* hafnium nickel tin half-Heusler: MS2 ΔHf -0.66 eV per atom
* Al5AuIrLa (space group No. 44): DFT (r2SCAN) electric field gradient (EFG) Vzz at gold nuclei -3.92 ×10²¹ V/m², EFG asymmetry (Au) 0.27
* IrGeAs (space group No. 14), 193Ir Mössbauer effect: DFT (r2SCAN) electric quadrupole splitting at the iridium nucleus 5.56 mm/s, electric field gradient (EFG) Vzz at iridium nuclei 33.7 ×10²¹ V/m², EFG asymmetry (Ir) 0.66
* Y4GeO8 (space group No. 62), Sb at the Ge position (Sb_Ge), at the allowed chemical potentials that minimize its formation energy: r2SCAN with HSE06 band edges defect formation energy with EF halfway between the VBM and CBM 1.79 eV